According to HSE06 on r²SCAN geometries, a Zn atom (bonded to 4 O; to 5 O without the defect; 2.42 Å from the defect) at interstitial H (charge -1; as H on metal; nearest metals Zn at 1.6 Å, Zn at 2.2 Å, Zn at 2.4 Å, Zn at 2.8 Å and Ga at 2.8 Å) in amorphous Ga-Zn oxide (Ga:Zn = 1:1) (remark: such values missed their lab check; a learned potential made the glass; usually not the lowest form at this charge; includes a lasting rearrangement of the glass) has a zinc-67 quadrupolar coupling C_Q of 36.2 MHz.
According to r²SCAN+rVV10, one niobium atom on an unsupported 1H-phase MoTe2 monolayer with one tellurium vacancy on the upper side (adsorbed from below) has a net Bader charge of Nb of 0.75 e, a Hirshfeld-partitioned spin magnetization on Nb of 2.83 Bohr magnetons, a total magnetic moment of 5 Bohr magnetons, a d_min(Nb–Te) of 2.68 Å and a d_min(Nb–Mo) of 3.24 Å.
At the rev-vdW-DF2 level, the surface reaction SiH4* → SiH3* + H* over NiSi(111) (Ni/Si termination) at a Me-amd coverage of 1.9 per nm² (1.54 nm² cell, Me-amd: N,N'-dimethylacetamidinate) (remark: this method missed its lab check on clean surfaces' barriers; the layer rearranges into a higher form than its reference, and a lower one may exist; the search may have missed a lower arrangement of the layer) shows a reverse activation energy relative to the separately adsorbed products of 1.26 eV.
According to ωB97M-V/SMD//B3LYP-D4, the reaction in which H3PO4 cleaves the Ti–N bond of Ti(OH)3-NHTi(OH)3, a model fragment of an oxidised titanium nitride surface, in an aqueous medium (3 added explicit waters, c(etchant) = 1 mol/L, via initial addition of the new group to the metal) (remark: this method missed its lab check; includes the metal's uptake of water; the metal may hold too few waters; forms with a further bridge, which can be much lower, were left out) has an electronic energy of the reactant complex relative to the isolated reactants of -145.9 kJ mol⁻¹, an electronic energy of the Ti–O bond-forming first transition state with respect to the separated reactants of -129.7 kJ mol⁻¹, an INT electronic energy vs. separated reactants (non-water ligand added to metal, target bond unbroken) of -172.0 kJ mol⁻¹ and an E_elec(PC) rel. to isolated reactants of -204.5 kJ mol⁻¹.
According to RPBE//rev-vdW-DF2, breakdown of SiH3CH3 already adsorbed on tungsten (110) into CH3* and SiH3* (remark: it probably has a faster way to split) has an Ea from the adsorbed reactant of 1.21 eV and an apparent activation energy relative to the gas-phase reactant of -0.94 eV.
According to HSE06 on r²SCAN geometries, a Ga atom (bonded to 4 O at 1.78 to 1.89 Å) in amorphous Ga-Zn oxide (Ga:Zn = 5:1) (defect-free, quenched sample 7) (remark: such values missed their lab check; a learned potential made the glass) has a ⁷¹Ga NMR quadrupolar coupling parameter C_Q of -15.1 MHz.
At the HSE06 level, Tc on Si's site in β-Si3N4 (space group P63/m) (charge 0, spin 1/2, about Cs symmetry, nucleus: Tc with 4 N at 1.87 to 2.02 Å, part of the defect and with the most spin) (remark: transition-metal guests' couplings missed their lab check; the orbital term is left out, and may be large) shows a ⁹⁹Tc Fermi contact coupling of -312 MHz and a ⁹⁹Tc dipolar hyperfine constant b (A∥ = a + 2b) of -128 MHz.
At the DD-PBE0 on HSE06 geometries level, Cd on Ga's site next to Fe on Ga's site in wurtzite GaN (space group P63mc) (charge 0, spin 2, about C1 symmetry, nucleus: Cd with 4 N at 2.16 to 2.24 Å, part of the defect, 3.2 Å from the atom with the most spin) (remark: the isotropic part lacks core polarization) shows a ¹¹¹Cd isotropic hyperfine coupling constant of -37.7 MHz and an axial part (A∥ − a_iso)/2 of the cadmium-111 hyperfine interaction of 2.03 MHz.